At the DFT (r2SCAN) level, tetragonal K2Li4Te3 in I4/mmm shows a net magnetization of 0.0 μB/atom.
At the r²SCAN+rVV10 level, tetragonal ScReF7 in I4mm shows a net magnetization of 0.0 μB/atom.
According to r²SCAN+rVV10, trigonal KNaAs2Te2O12 in P312 has a net magnetization of 0.0 μB/atom.
At the DFT (r2SCAN) level, cubic U2FeOs in P2_13 shows a net magnetization of 0.0 μB/atom.
At the HSE06+D3 level, tetragonal Tl2HgSnSe4 in I-42m shows a net magnetization of 0.0 μB/atom.
At the DFT (r2SCAN) level, tetragonal Zr2Cr3Si3H in P4/nmm shows a net magnetization of 0.0 μB/atom.
According to DFT (r2SCAN), Li2BeSnS4 in I-4 has a net magnetization of 0.0 μB/atom.
At the r²SCANh level, triclinic Be7B26 in P1 shows a net magnetization of 0.0 μB/atom.
At the r²SCAN+U level, YCoO3 in Pnma shows a net magnetization of 0.0 μB/atom.
At the r²SCANh level, orthorhombic CsCu2I3 in Cmcm shows a net magnetization of 0.0 μB/atom.
At the DFT (PBEsol) level, rhombohedral Rb3Sc2CrO6 in R-3m (remark: the magnetic order is undecided) shows a net magnetization of 0.2 μB/atom.
At the r²SCAN+rVV10 level, CuAu-ordered CuGaS2 in P-4m2 shows a net magnetization of 0.0 μB/atom.
According to DFT (PBE), tetragonal Ti3Al in I4/mmm has a net magnetization of 0.0 μB/atom.
According to DFT (r2SCAN), triclinic PmMg9Cd6Bi11 in P1 (remark: 4f moments left out) has a net magnetization of 0.0 μB/atom.
At the DFT (r2SCAN) level, cubic Mg2FeH6 in Fm-3m shows a net magnetization of 0.0 μB/atom.
According to r²SCAN+rVV10, AgInTe2 in P-4m2 has a net magnetization of 0.0 μB/atom.
At the r²SCAN+rVV10 level, triclinic Ga(SO4)F in P1 shows a net magnetization of 0.0 μB/atom.
At the DFT (r2SCAN) level, orthorhombic HfNbF3 in Pmmm shows a net magnetization of 0.0 μB/atom.
At the DFT (r2SCAN) level, orthorhombic Ti5W3B4N4 in Pmm2 shows a net magnetization of 0.0 μB/atom.
According to DFT (r2SCAN), orthorhombic Li3AlTiO5 in Pna2_1 has a net magnetization of 0.0 μB/atom.
According to r²SCAN+D4, rhombohedral AsCl5 in R3m has a net magnetization of 0.0 μB/atom.
At the DFT (PBE) level, tetragonal BiPO4 in I4_1/a shows a net magnetization of 0.0 μB/atom.
At the DFT (PBE) level, tetragonal Be6Si3N8 in P-4m2 shows a net magnetization of 0.0 μB/atom.
According to DFT (PBE), tetragonal Li2USe2 in I4/mmm has a net magnetization of 0.7 μB/atom.